First-principles data

gaseous Hf(OiPr)3, name: triisopropoxohafnium by binary-encounter-Bethe (BEB) theory on G0W0 levels//ωB97X-D3(BJ) (remark: not checked against measurements) => total cross section for ionization by electron impact at 50 eV 35.0 Å², total cross section for ionization by electron impact at 70 eV 37.1 Å², total cross section for ionization by electron impact at 100 eV 36.3 Å², total cross section for ionization by electron impact at 200 eV 29.0 Å², total cross section for ionization by electron impact at 500 eV 17.1 Å², total cross section for ionization by electron impact at 1000 eV 10.4 Å²
gaseous MnCp(CO)(NH3), name: ammine(carbonyl)(cyclopentadienyl)manganese by binary-encounter-Bethe (BEB) theory on Hartree-Fock orbitals with an ωB97M-V threshold (remark: not checked against measurements; a ground state's spin is unsure) => total cross section for ionization by electron impact at 50 eV 18.8 Å², total cross section for ionization by electron impact at 70 eV 20.2 Å², total cross section for ionization by electron impact at 100 eV 20.1 Å², total cross section for ionization by electron impact at 200 eV 16.6 Å², total cross section for ionization by electron impact at 500 eV 10.1 Å², total cross section for ionization by electron impact at 1000 eV 6.25 Å²